Calculated properties

Within HSEsol, In2Cu2Sn (C2/c) is found to have a theoretical electronic band gap of 0.0 eV.
a (100)-oriented tetragonal NpRu2Si2 surface (#139) (film thickness 4.1 Å) was studied in v2-sregTM, where its total magnetic moment per atom equals 0.7 μB per atom.
Within HSE, zinc substituting for palladium in cubic Ti6PdAu (#200) (1-in-4 replacement) is found to have a density of electronic states g(E) within roughly 0.4 eV on either side of the Fermi level of 0.716 states/eV per atom.
Within GGA-PBEsol, monoclinic B4NP2As (#8) is found to have an E_form of -0.2 eV atom⁻¹.
Within r²SCAN, tetragonal MgMo2Ni2Rh (#107) is found to have a mass density of 8.859 g/cm³, a ⟨dNN⟩ of 2.627 Å, a length of lattice vector a of 3.832 Å, a c-axis lattice parameter of 22.29 Å, an average distance from Rh to its 12 nearest neighbors of 2.698 Å and an average distance from Ni to its 12 nearest neighbors of 2.675 Å.
a (001)-oriented monoclinic CoNi surface (#12) (film thickness 15.1 Å) was studied in GGA-PBEsol, where its total magnetic moment per atom equals 1.2 μB per atom.
The (10-10) surface of Li4BaBi2 (R-3m) (5.6 Å film) was studied in GGA-PBEsol (remark: doubtful: the cells may differ in a second way, such as a distortion that only some of them made, so their differences needn't come from the stated change), where its electron affinity χ equals 2.6 eV.
Within HSE, a (110)-oriented triclinic K2MnHgCl6 surface (#2) (film thickness 10.8 Å) (remark: not the ground state) is found to have a maximum spin magnetic moment on a single atom of 4.558 μ_B.
tetragonal Cu2HgSiS4 (#121) was studied in GGA-PBEsol, where its theoretical smallest valence-to-conduction band gap at the same k-point equals 0.498 eV.
tetragonal Ta3Ag2 (#139) was studied in PET-MAD-S 1.6 (machine-learned potential), where its elastic tensor component C44 equals 68.11 GPa, its Poisson's ratio (Voigt–Reuss–Hill average) equals 0.352, its longitudinal acoustic velocity (polycrystalline average) equals 3.844 km/s, its vt (polycrystal) equals 1.837 km/s and its Debye temperature from elastic constants equals 236.8 K.
Within GGA-PBEsol, a (010)-oriented monoclinic Sc2CuGa2 surface (#12) (film thickness 4.1 Å) is found to have a surface formation energy of 1.7 J/m^2.
Within SOGGA, tetragonal La4Fe3CoSn4N4 (#121) is found to have a density of electronic states g(E) within roughly 0.4 eV on either side of the Fermi level of 0.577 states/eV per atom, a DOS spin polarization near EF of -36.38 % and a maximum spin magnetic moment on a single atom of 2.171 μ_B.